[r2SCAN meta-GGA] melt-quenched amorphous InGaZnO4 (quench rate 270 K/ps), Ga atom (bonded to 4 O; 3.55 Å from the defect) at an O vacancy (charge 0; the missing O was bonded to 2 In and 1 Ga; nearest metals Ga at 1.6 Å, In at 1.7 Å, In at 2.5 Å, In at 3.5 Å and In at 3.5 Å) (remark: such values missed their lab check; a learned potential made the glass): ⁷¹Ga C_Q = 18.4 MHz, EFG asymmetry parameter η = 0.69
[HSE06 hybrid DFT] calcium fluoride (space group Fm-3m, No. 225), nearest-neighbor O_F–H_i pair, in its lowest form at each charge (remark: the pair may not be bound; not checked against measurements): minimum eigenvalue of the elastic dipole tensor P(q = +2), electron chemical potential at the VBM (positive for a defect that expands the host) = 7.7 eV, median eigenvalue of Pij for q = +2 and EF = Ev (positive = lattice expansion) = 8.6 eV, largest elastic dipole eigenvalue at charge +2, Fermi energy at the valence-band maximum (positive if the lattice expands) = 11.3 eV
[HSE06 on r2SCAN geometries] amorphous mixed oxide of indium, gallium and zinc in the atomic proportions 2:1:1, O atom (bonded to 2 In and 1 Zn at 1.97 to 2.12 Å), defect-free, quenched sample 1 (remark: such values missed their lab check; a learned potential made the glass): C_Q(¹⁷O) = 6.22 MHz
[LC-ωPBE-D3(BJ)/SMD//B3LYP-D4 with no outer waters] the aqueous conversion of [ZnCl(H2O)5]⁺ (octahedral, singlet) to [ZnCl(H2O)4]⁺ (trigonal bipyramidal, singlet), balanced by liquid water (remark: not checked against measurements): Gibbs energy change under standard-state conditions at 25 °C = -4.8 kJ/mol
[HSE06 ΔSCF on r2SCAN+rVV10 geometries] dried non-crystalline SiO2 with strained, surface-exposed Si and free OH at an areal density of 1.4 nm⁻², C atom (bonded to H, C and N; one of 2 alike) of intact adsorbed 1,3-dimethylimidazol-2-ylidene, coverage 0.69 per nm² (remark: its lab check passed, but had no case like this; one small patch, and a learned potential made the glass; the surface is metastable, as it has a lower form): C 1s core-electron binding energy (CEBE) from the adsorbate-free substrate's vacuum level on a scale anchored to one measured line = 292.45 eV
[detailed balance with unit sticking on rev-vdW-DF2] CuCl adsorbate on the aluminum-terminated (001) face of θ-CuAl2 (remark: this method missed its lab check on binding energies; some starts fell apart, so it may be short-lived): log10 of the desorption rate constant in s⁻¹ at 200 °C = -18.7, log10 of the desorption rate constant in s⁻¹ at 300 °C = -12.7, log10 of the desorption rate constant in s⁻¹ at 400 °C = -8.5
[RPBE//r2SCAN+rVV10] clean Si(001)-2×1, reaction AsCl3(g) → AsCl2* + Cl* (dissociative adsorption; the two halves go to opposite ends of two neighbouring dimers) at whichever two nearby dimer atoms give the lowest path (bare Si and bare Si), 2.36 nm² cell (remark: not checked against measurements): reaction energy for the lowest-energy site found, from separated reactants to product = -2.11 eV
[PBEsol ΔSCF on r2SCAN+rVV10 geometries] bare, unpassivated (110) RuAl, O atom (bonded to O, and to Ru of the surface; one of 2 alike) of intact adsorbed O2, coverage 1.00 per nm² (remark: its lab check passed, but had no case like this; at best metastable, as a reacted form is lower): O 1s BE (vs. EF, one-point calibration to experiment) = 531.15 eV